First-principles data

PBEsol on HSE06 geometries gives a Ta dopant on a Zr site next to a Ga dopant on a Zr site in monoclinic zirconia [P2<sub>1</sub>/c] (charge -1, spin 1/2, about C1 symmetry, nucleus: Ta with 7 O at 2.02 to 2.22 Å, part of the defect and with the most spin) (remark: transition-metal guests' couplings missed their lab check; the orbital term is left out, and may be large; the isotropic part lacks core polarization) an axial component b of the ¹⁸¹Ta hyperfine tensor (A∥ = A<sub>iso</sub> + 2b) of 56.3 MHz.
HSE gives interstitial Ta in alpha-Al2O3 [R-3c] (charge -1, spin 1, about C1 symmetry, nucleus: Ta with 5 O at 2.14 to 2.23 Å and 2 Al at 2.34 Å, part of the defect and with the most spin) (remark: transition-metal guests' couplings missed their lab check; this charge is never the stable one; the ground state is unsure; the orbital term is left out, and may be large; the isotropic part lacks core polarization; in a test radical the isotropic part was over 25% off the all-electron value) an axial component b of the ¹⁸¹Ta hyperfine tensor (A∥ = A<sub>iso</sub> + 2b) of -8.36 MHz.
DD-PBE0 on HSE06 geometries gives a Ta dopant on a Hf site next to a Sn dopant on a Hf site in monoclinic hafnium oxide [P2<sub>1</sub>/c] (charge 0, spin 1/2, about C1 symmetry, nucleus: Ta with 7 O at 1.92 to 2.21 Å, part of the defect, 3.45 Å from the atom with the most spin) (remark: transition-metal guests' couplings missed their lab check; this charge is never the stable one; the orbital term is left out, and may be large; the isotropic part lacks core polarization) an axial component b of the ¹⁸¹Ta hyperfine tensor (A∥ = A<sub>iso</sub> + 2b) of 8.81 MHz.
r2SCAN on HSE06 geometries gives a Ta dopant on a Hf site next to a N dopant on an O site in ordered Hf<sub>0.5</sub>Zr<sub>0.5</sub>O<sub>2</sub> [Pc] (polar orthorhombic phase, Hf and Zr in alternate (001) planes, charge +1, spin 1/2, on the O site with 2 Hf and 1 Zr at a mean 2.11 Å, about C1 symmetry, nucleus: Ta with 1 N at 2.00 Å and 6 O at 2.01 to 2.17 Å, part of the defect, 2.0 Å from the atom with the most spin) (remark: transition-metal guests' couplings missed their lab check; this charge is never the stable one; the isotropic part lacks core polarization; in a test radical the isotropic part was over 25% off the all-electron value) an axial component b of the ¹⁸¹Ta hyperfine tensor (A∥ = A<sub>iso</sub> + 2b) of 2.11 MHz.